DFT results

monoclinic Ga2Ge2O7 (space group P2_1/c) | DFT-HSE06 | calculated electronic band gap 4.55 eV
trigonal K3I2Br (space group P-3m1) | DFT-HSE06 | calculated electronic band gap 4.86 eV
tetragonal MgGeAs2 (space group I-42d) | derived from AMSET without the carriers' screening of phonons (r2SCAN's bands fitted to HSE06's, with spin-orbit coupling), and from the phonons' Boltzmann equation (r2SCAN+rVV10) | peak p-type ZT at 300 K with the calculated lattice thermal conductivity 0.0188
Ga2SiTe (space group I-42d), gap: HSE06, wavelength: 248, period: 100, width: 30, height: 150 | an index that was given by hand (remark: with an index that was given by hand) | wire grid polarizer contrast ratio at 248 nm 29.1 dB | transmission of the wire grid at 248 nm 53 % | film n at 248 nm 1.81 | thin-film extinction coefficient (k) at λ = 248 nm 3.04
trigonal BaGe4O9 (space group P321) | DFT-HSE06 | calculated electronic band gap 5.20 eV
cubic CoSb3 (space group Im-3) | DFT-r2SCAN | G-modulus 66 GPa | modulus of elasticity 160 GPa [measured: shear modulus 60 GPa (skutterudite, 298 K, 99% dense), Young's modulus 148 GPa (skutterudite, 298 K, 99% dense)]
monoclinic Cs4Sb2O5 (space group Cm), (100) surface | r2SCAN+rVV10 | surface energy per unit area 0.29 J m⁻²
LiMg2InTe4 (space group I-42m) | G0W0 from r2SCAN (with r2SCAN's spin-orbit coupling added) | calculated G0W0+SOC direct band gap 3.03 eV | calculated G₀W₀+SOC gap difference Eg(direct) − Eg(fundamental) 0.00 eV
cubic Laves phase MgCu2 | phonons alone in r2SCAN, at 300 K | electronic mean free path ℓ at T = 300 K from r²SCAN, with any spin–orbit coupling correction included 18.6 nm | phonon contribution to the electrical resistivity at 300 K 4.67 μΩ cm [measured: resistivity 5.24 μΩ cm (298 K, printed as conductivity)]
orthorhombic YScSe3 (space group Pnma), (101) surface | r2SCAN+rVV10 | surface energy per unit area 0.79 J m⁻²
orthorhombic Ba3In2Te2S4 (space group Imm2), temperature: 900, bands: hse06, carriers: holes, doping: 19 | perturbation theory (r2SCAN) | electronic dielectric constant supplied to AMSET 5.3
rhombohedral ScIn3S6 (space group R3) | DFT-r2SCAN | κ_lat along the a axis at 300 K from the phonon Boltzmann equation in r2SCAN 2.61 W/m-K | component of the lattice thermal conductivity tensor along b at 300 K (DFT-r2SCAN, BTE) 2.61 W/m-K | lattice thermal conductivity along [001] at 300 K obtained by solving the BTE with r2SCAN force constants 3.09 W/m-K | thermal-conductivity-weighted median phonon mean free path at 300 K from r2SCAN BTE calculations 57.2 nm | Tr(κL)/3 of the isotopically pure material at 300 K (BTE, r2SCAN functional) 2.77 W/m-K | τ_4ph⁻¹/τ_tot⁻¹ for heat-carrying modes (r2SCAN-BTE, T = 300 K) 6.9 %
orthorhombic GeSe2 (space group Fdd2) | AMSET without the carriers' screening of phonons (r2SCAN's bands fitted to HSE06's, with spin-orbit coupling) | μh (AMSET, 900 K) 0.0 cm2/V·s | AMSET-calculated p-type power factor maximized over carrier concentration at 900 K 2.2 μW/(cm K²) | AMSET thermopower at 900 K for 10¹⁹ cm⁻³ hole doping 623 μV/K | p-type zT_max at 900 K for an assumed κ_lat 0.18 | hole drift mobility along the second-best axis at T = 900 K from AMSET 0.0 cm2/V·s | 1/τ_POP (holes, pure crystal, 900 K) 431.1 per ps
defect chalcopyrite CdGa2Te4 (space group I-4), start: r²SCAN | G0W0 from r2SCAN | minimum direct gap from r²SCAN-based G₀W₀ 2.28 eV | ΔEg (direct minus fundamental, G0W0 from r²SCAN) 0.00 eV
orthorhombic NbMoC (space group Fdd2), (110) surface | DFT-r2SCAN | vacuum work function 3.60 eV
trigonal BaCoTeO6 (space group P312) | DFT-r2SCAN | volume 14.4 A^3/atom
tetragonal Pt4Cu3Ge (space group I4/mmm) | DFT-r2SCAN | ρ 15.77 g/cm³ | energy above the convex hull of competing phases 6 meV per atom | cohesion energy 5.06 eV atom⁻¹ | density of states at the Fermi level 0.34 per eV per atom
tetragonal Sc2Ni2Zn (space group P4/mbm), (211) surface, NSP calculation | DFT-r2SCAN | surface energy per unit area 1.43 J m⁻²
hexagonal ordered InSe0.75S0.25 (space group P6_3mc) | phonons at Γ and the response to a field (r2SCAN+rVV10) | relative permittivity εr (static, AMSET input) 9.4 | effective polar optical phonon energy ħω_po 29 meV
orthorhombic Sc2ZrN3 (space group Immm) | r2SCAN+rVV10 | ρ 5.37 g/cm³ | energy above the convex hull of competing phases -1 meV per atom | cohesion energy 7.02 eV atom⁻¹ | density of states at the Fermi level 0.19 per eV per atom
monoclinic OsSbSe (space group P2_1/c), (001) surface | r2SCAN+rVV10 | surface energy per unit area 1.50 J m⁻²
tetragonal MgInAlS4 (space group P4_122) | r2SCAN+rVV10 | formation energy -1.20 eV atom⁻¹
orthorhombic La2Ti2O7 (space group Cmc2_1) | r2SCAN with independent particles and HSE06's gap, at 589 nm | birefringence Δn at 589 nm for a photon energy below the direct gap 0.031 | refractive index n at 589 nm (below the direct band gap) 2.22
tetragonal Zn2SnSiSb4 (space group I-4) | DFT-r2SCAN | formation energy -0.06 eV atom⁻¹